{"formula": "a-InGaZnO4 (cooling rate 3 K/ps)", "case": "Zn atom (bonded to 4 O at 1.92 to 2.04 Å), non-defective cell, melt-quench realization 3", "xc": "HSE06 on r2SCAN geometries", "remark": "such values missed their lab check; a learned potential made the glass", "quadrupole coupling C_Q of ⁶⁷Zn [MHz]": -24.6}
{"formula": "amorphous SiO2 with 1.4 free OH per nm²", "case": "etch step (*O)3Si(OH) + HCl(g) → (*O)2SiCl(OH) + *OH (HCl breaking the Si-O back bond), at the Si that starts bonded to O at 1.62, O at 1.64, O at 1.64 and O at 1.66 Å, whose 1.66 Å bond breaks, 1.45 nm² cell", "xc": "r2SCAN+rVV10", "remark": "one patch of a glass that a learned potential made; one site of one small amorphous model; other bonds change too; the surface is metastable, as it has a lower form; charges from the smooth valence density", "Bader charge of the reacting Si atom at the transition state [e]": 3.14, "Bader charge of the reacting O atom at the transition state [e]": -1.52, "Bader charge of the reacting Cl atom at the transition state [e]": -0.70, "Bader charge of the reacting H atom at the transition state [e]": 0.66}
{"formula": "O3 adsorbed on the Ru(0001) surface with 1.9 preadsorbed acetylacetonate ligands per nm²", "case": "1.59 nm² cell, acac: acetylacetonate", "xc": "rev-vdW-DF2", "remark": "includes a transfer of charge that depends on the cell, and is probably overstated; an adsorbed state may be short-lived; only a state on top of the layer, and a chemisorbed one may have been missed; it may split as it lands", "O-O bond length within the adsorbate [Å]": 1.31}
{"formula": "silicon (100) surface, 2×1 dimer reconstruction, with one chlorine atom on each dimer atom", "case": "reaction BCl3 → BCl2* + Cl* (opening one of the surface's Si-Si bonds), 1.18 nm² supercell", "xc": "r2SCAN+rVV10", "length of the new B-Si bond in the product [Å]": 2.00, "length of the new Cl-Si bond in the product [Å]": 2.11}
{"formula": "a-HfO2 with an OH site density of 6.7 sites/nm²", "case": "reaction HfCl4 → HfCl3* + Cl* at a full inhibitor layer of 3-hexyne (bound by hexyne + H* → C6H11*; 2.5 per nm²), 1.19 nm² supercell", "xc": "r2SCAN+rVV10", "remark": "includes a rearrangement of the surface; one patch of a glass that a learned potential made", "reacting Hf-O distance at the transition state [Å]": 2.90, "reacting Cl-Hf distance at the transition state (shorter of two) [Å]": 2.40, "reacting Cl-Hf distance at the transition state (longer of two) [Å]": 3.72}